r2SCAN predicts that an O atom (bonded to 4 In at 2.11 to 2.58 Å) in a-InGaZnO (In:Ga:Zn = 5:1:3) (quenched, defect-free, sample ID 3) (remark: such values missed their lab check; a learned potential made the glass; the sign means little, as η is near 1) has a ¹⁷O quadrupole coupling C_Q (eQV_zz/h) of 0.84 MHz and a quadrupolar asymmetry of 0.92.